Mg$_{5}$Te$_{4}$S (I$\bar{4}$); r2SCAN+rVV10; formation energy per atom: -1.14 eV atom⁻¹
Y$_{2}$InSn$_{3}$ (Amm2); DFT-r2SCAN; calculated density: 6.87 g/cc; formation energy ΔE$_{cp}$ relative to the most competing phases: 25 meV per atom; cohesive energy: 4.02 eV atom⁻¹; DOS(E$_{F}$): 0.52 per eV per atom
ScNi2Si2 (I4/mmm); DFT-r2SCAN; G: 68 GPa; E: 178 GPa
HoIr3Ge7 (R-3c), (10-10) surface; r2SCAN+rVV10; surface energy σ: 1.52 J m-2
Rb$_{2}$Mg$_{2}$Te$_{3}$ (C2/c); r2SCAN+rVV10; calculated density: 3.82 g/cc; formation energy ΔE$_{cp}$ relative to the most competing phases: 21 meV per atom; cohesive energy: 3.01 eV atom⁻¹
DyGa$_{3}$ (Pm$\bar{3}$m); phonons alone in r2SCAN, at 300 K; electron MFP at 300 K (r²SCAN, incl. SOC correction if any): 6.8 nm; phonon-limited electrical resistivity at 300 K (r2SCAN, including any spin-orbit correction): 15.64 μΩ·cm
InAl$_{2}$N$_{3}$ (Cmc2$_{1}$); r2SCANh; static dielectric constant ε$_{0}$: 9.4
YAgW$_{2}$O$_{8}$ (C2/m); r2SCAN with independent particles and HSE06's gap, where absorption reaches 1 per μm; photon energy at which the absorption coefficient reaches 1 μm⁻¹: 4.80 eV
As$_{4}$S$_{5}$ (P2$_{1}$); DFT-HSE06; calculated band gap: 2.49 eV
Hg$_{4}$In$_{5}$Te (C2/m); r2SCAN+rVV10; calculated density: 9.29 g/cc; formation energy ΔE$_{cp}$ relative to the most competing phases: 23 meV per atom; cohesive energy: 1.96 eV atom⁻¹; DOS(E$_{F}$): 0.41 per eV per atom
Ho$_{2}$PoS$_{2}$ (Immm); DFT-HSE06; calculated density: 6.55 g/cc; formation energy ΔE$_{cp}$ relative to the most competing phases: 10 meV per atom
β-Sr$_{2}$SiO$_{4}$, temperature: 300; DFT-HSE06; c-axis lattice thermal conductivity at 300 K from the Boltzmann transport equation with HSE06: 1.47 W/(m K)
TiOF$_{2}$ (P4/mmm); DFT-r2SCAN; total magnetic moment per atom: 0.00 Bohr magnetons per atom
K2AgSb (Cmcm); perturbation theory (r2SCAN); clamped-ion permittivity ε$_{∞}$ used for AMSET transport calculations: 6.5
PdAg$_{2}$S (Cmcm); DFT-PBEsol; calculated density: 8.91 g/cc; formation energy ΔE$_{cp}$ relative to the most competing phases: 66 meV per atom; DOS(E$_{F}$): 0.14 per eV per atom
(100)-oriented As$_{2}$S$_{3}$ surface (Pnma); r2SCAN+rVV10; surface energy σ: 0.20 J m-2
CuGaSeS (I212121); r2SCAN+rVV10; bulk elastic modulus: 81 GPa
Cd$_{2}$SnSiAs$_{4}$ (I$\bar{4}$); derived from AMSET without the carriers' screening of phonons (r2SCAN's bands fitted to HSE06's, with spin-orbit coupling), and from the phonons' Boltzmann equation (r2SCAN+rVV10); ZT_max (p-type, T = 600 K, κ$_{ph}$ scaled from 300 K): 0.53
Cu2SiSe3 (Cc); r2SCAN+rVV10; phonon thermal conductivity κ$_{ph}$ in the direction where it is highest, from the Boltzmann equation with r2SCAN at 300 K: 4.19 W/(m K)
FePd$_{8}$ (I4/mmm); DFT-r2SCAN; second-largest principal plasma energy ħω_p as a fraction of the largest: 1; solar absorptance α$_{s}$ (flat surface): 27 %; T$_{vis}$ (daylight, 10 nm thick film): 20 %; −Re(ε)/Im(ε) at a wavelength of 250 nm: 0.58; R(250 nm): 48 %; absolute reflectance anisotropy between polarizations at 250 nm: 0 points
Rb2Ba(CO3)2 (R-3m), element: O, hole: whole; r2SCAN, with a whole hole; O K-edge E$_{0}$ (first inflection, FCH): 533.2 eV; position of the first O K-edge XANES peak (full core hole): 533.6 eV; O K-edge XANES first-peak cross section (full core hole): 1.170 Mb; energy of the strongest O K-edge peak (full core hole): 539.9 eV
Mn$_{7}$Si$_{3}$O$_{14}$ (P2$_{1}$); DFT-HSE06; calculated band gap: 2.20 eV
Ag$_{2}$HgO$_{2}$ (P4$_{3}$2$_{1}$2); HSEsol; total magnetic moment per atom: 0.00 Bohr magnetons per atom
LaP$_{3}$O$_{9}$ (C222$_{1}$); r2SCAN+rVV10; total magnetic moment per atom: 0.00 Bohr magnetons per atom
(010)-oriented wurtz-stannite Cu$_{2}$MgSiSe$_{4}$ surface; r2SCAN+rVV10; surface energy σ: 0.34 J m-2
Cd$_{2}$FeSbO$_{6}$ (R3); DFT-r2SCAN; formation energy per atom: -1.52 eV atom⁻¹
LaN2 (C2/c); DFT-r2SCAN; atomic volume: 14.7 Å3/atom
Al (Fm-3m); DFT-r2SCAN; total magnetic moment per atom: 0.00 Bohr magnetons per atom
(110)-oriented cubic CdSe surface (F$\bar{4}$3m); r2SCAN+rVV10; surface energy σ: 0.48 J m-2
Zn$_{2}$TiON$_{2}$ (Cmc2$_{1}$); DFT-r2SCAN; electronic contribution to the dielectric constant: 5.87; lowest Γ-point optical vibrational wavenumber: 93 cm^-1; maximum zone-center phonon frequency with LO-TO splitting: 846 cm^-1; mean wavenumber of the polar vibrational modes: 252 cm^-1
(10$\bar{1}$0)-oriented MoSn$_{2}$ surface (P6$_{2}$22); r2SCAN+rVV10; work function φ: 4.37 eV
Rh$_{2}$TeO$_{6}$ (P4$_{2}$/mnm); r2SCAN+U; formation energy per atom: -1.08 eV atom⁻¹